Simulation summary

formula  space group  system  functional  remark  result
SiC  P63mc, #186  C_i at the 90° C-core Shockley partial in the basal plane, 4H polytype, Burgers vector 1/3⟨1-100⟩, line along ⟨11-20⟩, glide plane (0001), core structure: glide set, with the double-period reconstruction, one defect per 12.3 Å of line  r²SCAN  -  distance of its best site from the core's centre (charge 0) 0.4 Å; excess Voronoi volume of its best site in the clean core (charge 0) -0.2 %
a single Cl adatom on Cu(100)  -  -  transition-state theory on r2SCAN+rVV10  this method missed its lab check on barriers  rate per path of hopping in the easiest direction (25 °C) 1.1e+10 s⁻¹; rate per path of hopping in the easiest direction (100 °C) 2.8e+10 s⁻¹
MeNH2 adsorbed on amorphous SiO2 with 4.1 OH per nm²  -  associative (non-dissociative) adsorption at 0.69 nm⁻²  r2SCAN+rVV10  this method missed its lab check; one small patch, and a learned potential made the glass; the surface is metastable, as it has a lower form  adsorption energy (negative if bound) -1.00 eV
amorphous SiBCN with 8 at.% H (Si28B24N54C8H10 model)  -  reaction Si-C + NH3 → Si-NH2 + H-C of one molecule with one Si-C bond, single typical site: bond length 1.88 Å, Si under attack with 3 N and 1 C neighbors, departing C with 1 B and 3 Si neighbors and angles to the bond of 77°, 99° and 115°  r2SCAN+rVV10  the glass is a bond-switching model; this glass's gap and easiest reactions may be those of defects; counted from a lower form of the glass  zero-point correction to the reaction energy (from the free gas and the empty glass) 0.10 eV
bare Mo(110) surface  -  C atom (bonded to H and 2 C, and to 2 Mo of the surface) of intact adsorbed CoCp2, 0.89 nm⁻² coverage  r2SCAN ΔSCF on r2SCAN+rVV10 geometries  not checked against measurements; partly dissociated, with a bond stretched by over 18%  core-level C 1s binding-energy shift (relative to C bonded to 4 H in gaseous CH4, after adding the adsorbate-free surface's work function) -2.11 eV; initial-state part of the C 1s shift (relative to C bonded to 4 H in gaseous CH4, after adding the adsorbate-free surface's work function) 2.21 eV; final-state (screening) part of the C 1s shift (relative to C bonded to 4 H in gaseous CH4, after adding the adsorbate-free surface's work function) -4.32 eV
otherwise H-covered Si(001)-2×1 under +1.5% in-plane strain  -  reaction Cl* + H* → HCl(g) (recombinative desorption) with one atom from each of two neighbouring top atoms that aren't dimerised (SiH-Cl and SiH-H), lateral cell area of 2.44 nm²  r2SCAN+rVV10  this method missed its lab check on barriers; a lower path may exist  activation barrier 2.14 eV; reverse barrier (from the adsorbed products) 1.31 eV
the reaction HMe-amd* → Me-amd* + H* on Si-terminated IrSi(011) (axes b < a < c)  -  HMe-amd: N,N'-dimethylacetamidine, Me-amd: N,N'-dimethylacetamidinate  optB88-vdW//rev-vdW-DF2  not checked against measurements  reaction energy (each species adsorbed separately) -0.22 eV
freestanding HfO2 membrane with (100) faces and 8 cation layers, derived from the tetragonal P42/nmc polymorph  -  indices based on a 3.6 × 3.6 × 5.2 Å unit cell, F substituted for 3 O per 37 Å² on each face, 2 F per O removed  r2SCAN+rVV10  not checked against measurements; it may have no barrier to the lower form; only metastable; the k-mesh can miss a band edge  electron affinity (from the bulk band edge, face with the higher vacuum level) 5.00 eV; electron affinity (from the bulk band edge, face with the lower vacuum level) 4.83 eV
bare Ru(0001)  -  surface Ru atom (bonded to 9 Ru, and to O of the adsorbate; 0.1 Å above the adsorbate-free surface's top heavy atom) beside intact adsorbed HCOOH, coverage 0.99 per nm²  r2SCAN on r2SCAN+rVV10 geometries  at best metastable, as a reacted form is lower  Bader charge of Ru (ground state) 0.13 e; Bader charge of Ru (with the core hole, counting its charge) -0.15 e
low-density amorphous InGaZnO4 (5.24 g/cm³)  -  O atom (bonded to 2 In and 1 Ga; 2.74 Å from the defect) at an O vacancy (charge 0; the missing O was bonded to 2 In and 1 Ga; nearest metals In at 1.7 Å, In at 1.8 Å, Ga at 2.2 Å, Ga at 2.9 Å and In at 3.4 Å)  r²SCAN  such values missed their lab check; a learned potential made the glass  quadrupole coupling C_Q of ¹⁷O 3.72 MHz; field-gradient asymmetry η 0.13
gaseous TiCp⁻  -  triplet, anion of: (cyclopentadienyl)titanium  B2GP-PLYP-D3(BJ)//ωB97X-D3(BJ)  a ground state's spin is unsure  electronic energy of the quintet relative to the triplet 0.31 eV
polar Pca2₁ phase of HfO2 with 9.38 cat.% Ba and compensating vacancies on 4.69% of O sites  -  fully relaxed, single Hf29Ba3O61 SQS  HSE  not checked against measurements; a more distorted form of the stress-free polar phase is lower  calculated band gap (counting any defect levels) 5.1 eV
interstitial C at the coincidence interface of Al-terminated θ-CuAl2(001) with O-terminated α-quartz SiO2(0001)  -  minimum-energy interstitial site, 1 solute atom/1.08 nm², supercell matching 3:5 surface cells, rotation θ = 15°, ε(SiO2) = 3.5%, -0.4%  r²SCAN  not checked against measurements; an idealized interface, with no sites tried inside the SiO2; the partner has distorted  segregation energy from an interstitial site in bulk CuAl2 (negative if bound) -1.06 eV
IrAl  Pm-3m, #221  free-standing [110] nanowire (d = 1.21 nm), 36-atom Al18Ir18 repeat unit  r²SCAN  -  share of the bulk's bonds lost in the ideal cut (bonds of up to 3.11 Å) 22 %; share of undercoordinated atoms in the ideal cut 67 %
Si–O scission in SiO2 by F⁻(aq) with NH4⁺(aq) (cluster model: Si(OH)2F-OSiH3)  -  reactants plus 3 explicit H2O, preformed etchant complex conc. 1 M, associative mechanism  LC-ωPBE-D3(BJ)/SMD//B3LYP-D4  this method missed its lab check; the change with temperature is unreliable  log10 of the Eyring rate per bond in s⁻¹ (80 °C, 1 mol/L of preassociated etchant) 0.5
B20 CoSi(001) / 4 atomic planes of bcc Ta(110) / B20 CoSi(001) junction  -  layers named in order from the bottom, domain matching 5:12:5 in surface cells, strain within 3.2%, close-packed rows offset in azimuth by 8° then 8° relative to the preceding layer  r²SCAN  an idealized interface  net Bader charge per area of the lower CoSi -4.7 e/nm²; net Bader charge per area of the Ta 9.4 e/nm²; net Bader charge per area of the upper CoSi -4.7 e/nm²
one F atom replacing one O atom in amorphous Ga-Zn oxide (Ga:Zn atomic ratio 1:2)  -  O site with original O–Zn bond lengths of 1.95, 1.97, 2.00 and 2.02 Å, EF at the CBM, referenced to ½F2 and ½O2  HSE  a learned potential made the glass; not checked against measurements; one site in one model; includes a lasting rearrangement of the glass  formation energy (charge -1) 0.76 eV
bare W(110)  -  Mo atom (in Cl2MoO; bonded to O and 2 Cl, and to 2 W of the surface) of the adsorbed product of the step MoO2Cl2 → MoOCl2* + O*, coverage 0.88 per nm²  r2SCAN on r2SCAN+rVV10 geometries  the product may have lower forms  Bader charge of Mo (ground state) 0.89 e; Bader charge of Mo (with the core hole, counting its charge) 0.52 e; adsorbate's gain of Bader electrons with the core hole (which overstates the charge transfer) 1.25
freestanding ZrO2 membrane with (001) faces and 6 cation layers, derived from the tetragonal P42/nmc polymorph  -  4 adsorbed H2O per face per 26 Å² surface unit cell, indices based on a 3.6 × 3.6 × 5.2 Å unit cell  HSE06 on r2SCAN+rVV10 geometries  not checked against measurements  energy of the crystal that it was cut from relative to the bulk monoclinic (P21/c) phase 95.3 meV per cation
amorphous In-Zn oxide (In:Zn = 1:3)  -  O atom (bonded to 2 In and 2 Zn; 2.75 Å from the defect) at an O vacancy holding one H (charge -1; as H on metal; the missing O was bonded to 2 In and 2 Zn; nearest metals Zn at 1.8 Å, In at 2.0 Å, In at 2.3 Å, Zn at 2.4 Å and Zn at 3.3 Å)  r²SCAN  such values missed their lab check; a learned potential made the glass; it may ionize in a larger cell; metals trap two of the electrons, and in HSE06 such forms are almost never as stable as charge +1  quadrupole coupling C_Q of ¹⁷O 1.27 MHz; field-gradient asymmetry η 0.71
Ti(NH2)Cl3(ad) → Ti(HCl)(NH)Cl2(ad) on TiN(100) (N/Ti-terminated)  -  -  rev-vdW-DF2  this method missed its lab check  activation barrier from the adsorbed reactant 2.75 eV
wurtzite Al0.75Sc0.25N with 8.33% Mg and 8.33% Si on the cation sublattice  -  stress-free, Al28Sc12Si4Mg4N48 SQS supercell, one configuration, monodomain  r²SCAN  not checked against measurements  piezoelectric constant e33 2.19 C/m²; piezoelectric constant e31 -0.68 C/m²; piezoelectric constant e15 -0.27 C/m²; piezoelectric constant e31,f of a clamped film -1.80 C/m²
anatase TiO2 with 2 Sb for Ti and 2 N for O in 8 formula units  -  lowest arrangement found, stress-free, space group Pmm2  r2SCAN+rVV10  not checked against measurements  mean bond length of Ti 1.957 Å; effective coordination number of Ti 5.9; mean bond length of Sb 2.008 Å; effective coordination number of Sb 5.9
interstitial N at the Σ3 (112)[1-10] symmetric tilt grain boundary in CsCl-type RuAl  -  4.59 solute atoms per nm²  r2SCAN + Landauer transport  this method missed its lab check on pure metals' clean boundaries  specific resistance added to the clean boundary's 1.41 fΩ m²; specific resistance 2.06 fΩ m²; mean electron reflection probability 73.8 %; Landauer conductance per area 0.3581 ×10¹⁵ S/m²